{"formula": "O-O dimer formed by self-trapped holes (peroxide, defect charge +2) in an amorphous oxide with cation ratio In:Ga:Zn = 4:1:1", "case": "Fermi level at the conduction band minimum, against the perfect film", "xc": "r²SCAN", "remark": "a learned potential made the glass; not checked against measurements, and a related check on crystals missed", "standard deviation over sites at the top of the valence band of the formation energy (charge +2) [eV]": 0.14}
{"formula": "orthorhombic PtSi", "sg": "Pnma", "case": "Pt-site Cu", "xc": "LAK + defect scattering theory", "remark": "not checked against measurements; the crystal distorts easily, so it may depend on the cell", "direction-averaged residual resistivity per atomic percent in the dilute limit [μΩ cm per at.%]": 16.2}